{"compound": "alpha-MnAs", "space_group": "P63/mmc", "method": "DFT-r2SCAN", "energy released on N₂ uptake [eV per molecule]": 0.57, "first-step gravimetric N₂ capacity [%]": 10.8}
{"compound": "orthorhombic AlPt₅Li₂", "space_group": "Pbam", "method": "DFT-r2SCAN", "energy released on N₂ uptake [eV per molecule]": 1.68, "first-step gravimetric N₂ capacity [%]": 1.4}
{"compound": "orthorhombic NiMgAs", "space_group": "Pnma", "method": "DFT-r2SCAN", "energy released on N₂ uptake [eV per molecule]": 2.46, "first-step gravimetric N₂ capacity [%]": 1.3}
{"compound": "trigonal SnTl₂ZnSr₂", "space_group": "P3m1", "method": "DFT-r2SCAN", "energy released on N₂ uptake [eV per molecule]": 0.67, "first-step gravimetric N₂ capacity [%]": 1.8}